DFT results

[HSE06 ΔSCF on r2SCAN+rVV10 geometries] hydroxylated monoclinic HfO2(-111), with 2.3 terminal OH and 2.3 bridging OH per nm², surface Hf atom (bonded to 6 O, and to O of the adsorbate; 1.7 Å below the adsorbate-free surface's top heavy atom; one of 3 alike) beside intact adsorbed dicobalt hexacarbonyl tert-butylacetylene, coverage 0.76 per nm² (remark: its lab check passed, but had no case like this; less sure, as electrons probably drifted into a level that the hole pulls down; less sure for a transition metal in a compound): core-level Hf 4f7/2 binding-energy shift (relative to the substrate's own line) = 0.33 eV